DFT results

| Compound | Space group | Case | Theory | Result |
|---|---|---|---|---|
| NbCl4 | C2/m | (20-1) surface, ending in 3 Cl over Cl | r2SCAN+rVV10 | Δz of surface Cl (positive away from the slab center) 0.02 Å |
| paracostibite cobalt antimony sulfide | - | (100) face, SbS-terminated, with Co beneath | DFT-r2SCAN | Δz of surface Sb (positive away from the slab center) 0.01 Å; Δz of surface S (positive away from the slab center) -0.09 Å |
| V₂CrS₄ | #12 | (100) face, terminated by a half-occupied layer of Cr, with S beneath | DFT-r2SCAN | Δz of surface Cr (positive away from the slab center) -0.40 Å |
| LSO (lutetium orthosilicate) | - | (201̄) face, O-terminated, with O beneath | DFT-r2SCAN | Δz of surface O (positive away from the slab center) -0.42 Å |
| Mo₃V₃Sb₂ | #155 | (011̄2) face, Sb-terminated, with VMo beneath | DFT-r2SCAN | Δz of surface Sb (positive away from the slab center) 0.08 Å |
| Y₅Ge₆ | #65 | (010) face, terminated by a half-occupied layer of Y, with Ge beneath | DFT-r2SCAN | Δz of surface Y (positive away from the slab center) -0.52 Å |
| LaSi₅ | #12 | (100) face, Si-terminated, with Si and Si beneath | DFT-r2SCAN | Δz of surface Si (positive away from the slab center) -0.56 Å |
| BaNiCuAs2 | I-4m2 | (001) surface, ending in half a plane of Ba over As | DFT-r2SCAN | Δz of surface Ba (positive away from the slab center) -0.43 Å |
| InMg₂CuS₄ | #121 | (101) face, terminated by a half-occupied layer of Cu, with S beneath | DFT-r2SCAN | Δz of surface Cu (positive away from the slab center) -0.97 Å |
| sulvanite NbCu₃Te₄ | #215 | (110) face, terminated by a half-occupied layer of Cu₂Te₂, with CuNbTe₂ beneath | r2SCAN+rVV10 | Δz of surface Cu (positive away from the slab center) -0.37 Å; Δz of surface Te (positive away from the slab center) 0.03 Å |
| In₄Rh₂Y₅ | #55 | (010) face, terminated by a half-occupied layer of Y, with In beneath | DFT-r2SCAN | Δz of surface Y (positive away from the slab center) -0.22 Å |
| CuLa₄LiO₈ | #65 | (010) face, O-terminated, with O and 2 La beneath | DFT-r2SCAN | Δz of surface O (positive away from the slab center) 0.00 Å |